| formula | system | theory | remark | result |
|---|---|---|---|---|
| amorphous TiO₂ with 4.1 OH/nm² | reaction O-H* + Mo(NMe2)4 → O-Mo(NMe2)3* + HNMe2 (Mo(NMe2)4 = tetrakis(dimethylamido)molybdenum), 1.46 nm² cell, gas at 10 Pa | transition-state theory on HSE06-D3(BJ)//r2SCAN+rVV10 | not checked against measurements; one patch of a glass that a learned potential made | Arrhenius activation energy of the gaseous product's desorption step, 250 °C 0.77 eV; base-10 logarithm of the product desorption rate constant in s⁻¹ at 250 °C 11.0 |
| amorphous indium gallium zinc oxide with an atomic ratio of In:Ga:Zn = 2:1:2 | Ga atom (bonded to 4 O at 1.82 to 1.93 Å), defect-free, quenched sample 2 | HSE06 on r2SCAN geometries | such values missed their lab check; a learned potential made the glass | ⁷¹Ga QCC (C_Q) 20.5 MHz |